{"compound": "monoclinic gallia", "system": "Sr substitutional on Ga, charge 0, spin 1/2, on the Ga site with 6 O at a mean 2.00 Å, about C1 symmetry, nucleus: Ga with 6 O at 1.93 to 2.08 Å, 3.25 Å from the atom with the most spin", "method": "DFT-HSE06", "remark": "a lower, rearranged state exists; the isotropic part lacks core polarization", "⁶⁹Ga A-tensor eigenvalue of least magnitude [MHz]": -26.6, "⁶⁹Ga A-tensor eigenvalue of intermediate magnitude [MHz]": -27.4, "largest-magnitude principal value of the ⁶⁹Ga hyperfine tensor [MHz]": -27.9}